Compound & Case & Method & Remark & Result \\
\hline
gas-phase ion-pair formation e⁻ + SnEt3Cl → SnEt2Cl⁻ + C2H5⁺ + e⁻ & - & PBE0-D3(BJ)//ωB97X-D3(BJ) & not checked against measurements & 0 K thermochemical threshold energy 8.60 eV \\
β-CaGe$_{2}$ & r2SCAN-optimized geometry & PBEsol + Boltzmann transport with a constant relaxation time & the same calculation in r2SCAN missed its lab check on Hall coefficients for a constant mean free path; the mean Hall coefficient's sign depends on the scattering that is assumed & ordinary R$_{H}$ at 295 K (H ∥ a, low-field limit, negative if electron-like) 21.7 ×10⁻¹⁰ m³/C; R$_{H}$ (ordinary, B → 0, B ∥ c, T = 295 K, negative if electron-like) -15.4 ×10⁻¹⁰ m³/C; direction-averaged ordinary low-field Hall coefficient R$_{H}$ at 295 K (negative for electrons) 9.32 ×10⁻¹⁰ m³/C \\